Simulation summary

| Compound | Space group | Case | Theory | Result |
|---|---|---|---|---|
| infinite-layer CaCuO₂ | - | Hf on the Ca site (Hf_Ca), 1 in 8 | r2SCAN+rVV10 | density of electronic states g(E) within roughly 0.4 eV on either side of the Fermi level 0.158 states/eV per atom |
| YTaN₂O | Pnma | - | GGA-PBEsol | G_Hill 129.2 GPa; VRH Young's modulus 327.2 GPa; polycrystalline Poisson's ratio ν (Hill average) 0.266; longitudinal wave velocity of the polycrystalline aggregate 6.857 km s⁻¹; transverse elastic wave velocity in the polycrystal 3.871 km s⁻¹ |